formula	space group	method	result
CdSbAs	I212121	r2SCAN+rVV10	theoretical density 6.19 g/cm^3; decomposition energy (negative if stable) 10 meV/atom; cohesive energy of the solid 2.47 eV atom⁻¹
NaLiSn2Br3Cl3	R3	DD-r2SCANH with spin-orbit coupling	calculated VBM–CBM gap 4.9 eV
CsTaTe3 (cesium tantalum telluride)	P6_3/mmc	hybrid DFT (HSE06)	calculated VBM–CBM gap 0.0 eV
FePtO2 (iron platinum oxide)	R-3m	Meep, on r2SCAN+U	wire-grid PER at 365 nm 22.4 dB; pass-axis transmittance of the wire grid at 365 nm 65 %
CuAg2Zn3	P-62m	DFT (r2SCAN)	theoretical density 9.02 g/cm^3; decomposition energy (negative if stable) 50 meV/atom; cohesive energy of the solid 2.36 eV atom⁻¹; DOS(E_F) 0.18 per eV per atom
Sb3O3(BO3)	P-1	hybrid DFT (HSE06)	calculated VBM–CBM gap 4.6 eV
intermetallic Zr3Zn	P4/mmm	DFT (PBEsol)	heat of formation -0.1 eV atom⁻¹
TlAuS (thallium gold sulfide)	C2/m	DFT (r2SCAN)	theoretical density 8.62 g/cm^3; decomposition energy (negative if stable) 25 meV/atom; cohesive energy of the solid 3.14 eV atom⁻¹